First-principles data

monoclinic Ti$_2$MoAl$_2$ (space group C2/m, monoclinic) | r2SCAN+SOC | formation energy: -0.33 eV atom⁻¹